rhenium interstitial in amorphous W4N (geometry-optimized from the largest cavities, site average) was studied in r2SCAN meta-GGA (remark: a learned potential made the glass), where its Bader charge of Re (at rest) equals -0.38 e, its Bader volume of Re (at rest) equals 16.7 Å³, its magnetic moment of Re (at rest) equals 0 μB and its distance from Re to its nearest atom (at rest) equals 2.20 Å.